Calculated properties

ordered GeSe0.75S0.25 [P-1, no. 2], W_{Ge} center, an ordered alloy, on the 2i site with 1 S + 2 Se neighbours at a mean 2.53 Å | HSE06 | full width at half maximum of the emission band at room temperature for hole capture at charge 0: 0.30 eV
alpha-cristobalite SiO2 (101) surface carrying 4.9 × 10¹⁴ single silanols/cm², band of the C-C stretch of CH3 bonded to C (mixed with the rock of CH3 bonded to C; the higher in wavenumber of 2 such; 2 modes per cell) at the reacting site after the step O-H* + Hf(OEt)4 → O-Hf(OEt)3* + EtOH, 1.6 nm² cell | r²SCAN+rVV10 (remark: such values missed their lab check in r2SCAN+rVV10; the product may have lower forms) | lowest harmonic frequency in the band: 1087 cm^-1 | highest harmonic frequency in the band: 1094 cm^-1
gaseous ScHCpCl | ωB97X-D3(BJ) | μ: 3.26 D
reaction TaCp2* + H* → Ta(Cp)* + CpH* on Si-terminated TaSi2(10-12) | rev-vdW-DF2 (remark: the saddle is only one stage's, and another may be higher; the barrier may be far too high, as the path may not begin at the reactant's lowest pose; DFT didn't follow the whole path) | Ta-C bond length in the transition state (breaking bond): 2.31 Å | d(C–H) at the transition state for the incipient bond: 1.76 Å | magnitude of the imaginary frequency at the transition state in the rigid-slab approximation: 531 cm^-1 | net Bader charge of the adsorbate at the transition state: -0.42 e | E_ZPE(TS) − E_ZPE(IS): -0.09 eV
cobalt metal (557) surface [Fm-3m, no. 225], unreconstructed, vicinal to (111) | LDA on rescaled PBEsol geometries (remark: not checked against measurements) | vacuum work function: 5.18 eV; vs experimental value: Co (fcc, Fm-3m): work function 5 eV
bare GaN(10-10) following hydrogen adsorption, 4.1 × 10¹⁴ cm⁻² H added, 0.99 nm² cell | r²SCAN+rVV10 (remark: from a provisional projection) | mean ICOHP of the intact N–Ga back bonds before modification, for surface N bonded to 1 H of the added atoms: -7.05 eV | ICOHP_avg,after of retained N–Ga back bonds for surface N coordinated by 1 added H: -5.53 eV
gaseous Te(NH2)(OtBu), name: amido(tert-butoxo)tellurium | binary-encounter-Bethe (BEB) theory on Hartree-Fock orbitals with an ωB97M-V threshold (remark: not checked against measurements) | electron energy E_max at peak ionization cross section: 74 eV
bare tetragonal SrTiO3(001), TiO2-ended, ordered monolayer of the thiol C10H5F17S (R-SH → RS* + H*, R = 1H,1H,2H,2H-perfluorodecyl, H* on a surface anion), 1.65 molecules per nm², 1 per cell | r²SCAN+rVV10 on rev-vdW-DF2 geometries (remark: not checked against measurements) | reaction energy per molecule relative to the uncoated surface and gas-phase molecules (negative = favorable): -2.51 eV
MoF6 on hydroxylated β-Ga2O3(010) with 5.8 nm⁻² terminal and 5.8 nm⁻² bridging OH, coverage 0.73 per nm², intact | r²SCAN+rVV10 (remark: at best metastable, as a reacted form is lower in r2SCAN+rVV10; a bond of the surface opens) | closest bonding distance of adsorbate F to surface Ga: 2.01 Å | closest bonding distance of adsorbate Mo to surface O: 1.81 Å | largest change in molybdenum-fluorine bond length on adsorption: 0.269 Å
amorphous In-Zn oxide (In:Zn = 2:1), Zn atom (bonded to 4 O at 1.89 to 2.16 Å), defect-free, quenched sample 6 | LAK on r²SCAN geometries (remark: such values missed their lab check; a learned potential made the glass) | ⁶⁷Zn C_Q: 24.1 MHz
scandium(III) nitride [Fm-3m, no. 225], in tension along [100], other stresses relaxed | r²SCAN (remark: not checked against measurements; approximate; only a few wavevectors were tested) | critical true stress σc (phonon instability occurs first): 12.9 GPa | tensile engineering strain at first instability: 4.6 %
A-lanthanum sesquioxide, vanadium replacing lanthanum, net spin 1 μB at charge +3 and 0 μB at charge +2 | HSE06 (remark: the host itself traps this carrier about as well) | (3+/2+) CTL above the VBM: 0.49 eV | (3+/2+) CTL below the CBM: 4.75 eV